Calculated properties

anatase TiO₂, Hf incorporated on the Ti sublattice (HfTi), -1% (001) epitaxial strain, dopant fraction 1/10 by PET-MAD-S 1.6 (machine-learned potential) -> energy of substitution -0.89 eV
Ge (P43212), Ag substituting for Ge (site 1 of 2), 1 in 48 by SevenNet-l3i5 (machine-learned potential) -> energy of substitution 0.82 eV
SrPd4In6 (I-42m), Zn substituting for Pd, 1 in 12 by r²SCAN -> energy of substitution 0.93 eV
LiMnSb (P4/nmm, No. 129), S incorporated on the Sb sublattice (SSb), 1/8 substitution by r²SCAN -> energy of substitution -0.51 eV
Sr₂Rh₃Sn (R3̄m, No. 166), Ca incorporated on the Sr sublattice (CaSr), 1/8 substitution by rev-vdW-DF2 (remark: doubtful: it includes the strain energy of another functional's geometry) -> energy of substitution -0.34 eV
In3Ga2P5 (C2), Ge substituting for P (site 1 of 3), 1 in 15 by r²SCAN -> energy of substitution 1.79 eV
TiTaV2Ge2 (P4mm), Pb substituting for Ta, 1 in 4 by PET-OMat-S (machine-learned potential) -> energy of substitution 3.81 eV
Sn₅Te₆ (C2/m, No. 12), Se incorporated on the Te sublattice (SeTe) (site 1 of 3), 1/18 substitution by rVV10 -> energy of substitution -0.26 eV
Ba₂CuO₃ (Immm, No. 71), Sn incorporated on the Cu sublattice (SnCu), 1/5 substitution by GGA-PBEsol -> energy of substitution -0.22 eV
LiLaGe₂ (Pnma, No. 62), As incorporated on the Ge sublattice (AsGe) (4-fold site), 1/16 substitution by r²SCAN -> energy of substitution -0.37 eV
Ti3Ru8Al5 (I4mm), Ge substituting for Al (site 1 of 5), 1 in 10 by r²SCAN -> energy of substitution 0.26 eV
AuCuAl (Ama2, No. 40), In incorporated on the Au sublattice (InAu), 1/12 substitution by HSE (remark: doubtful) -> energy of substitution 0.95 eV